[r²SCAN] NaO3 (Imm2): magnetic moment = 0.0 μB per atom
[r²SCAN] Ga6La4O15 (Ima2), at 300 K: median free path (heat carriers) = 7.5 nm, median speed (heat carriers) = 2.2 km/s, median lifetime (heat carriers) = 2.6 ps
[r2SCAN + spin-orbit coupling] AlSe (aluminum monoselenide) (P63/mmc): undoped carriers of each sign (900 K) = 1.8e+16 per cm³
[r2SCAN+rVV10] CsKNaSb (P-3m1): mean on site force constant (Cs) = 27 N/m, mean on site force constant (K) = 24 N/m, mean on site force constant (Na) = 24 N/m, mean on site force constant (Sb) = 44 N/m
[r²SCAN] Al2C3N6 (R-3c), at 600 K: frequency below which heat is carried (50%) = 123 cm-1, frequency below which heat is carried (90%) = 344 cm-1
[PBEsol on HSE06 bands] alpha-boron (R-3m), mobile holes (h⁺) (remark: Along at least one direction, the mobility isn't converged; The power factor isn't converged with the carriers' mesh of wavevectors): conductivity mass at 300 K (a) = 0.20 m_e, conductivity mass at 300 K (c) = 2.2 m_e
[r2SCAN+U and HSE06] BiNi2InO6 (R3): elastic constant (C15) = -0.4 GPa
[r2SCAN + spin-orbit coupling] Cd2SSe (P-4m2), n-type conduction: Seebeck coefficient at 600 K (doping 1e+18 per cm³) = -324 μV/K, Seebeck coefficient at 600 K (doping 1e+19 per cm³) = -147 μV/K, Seebeck coefficient at 600 K (doping 1e+20 per cm³) = -47 μV/K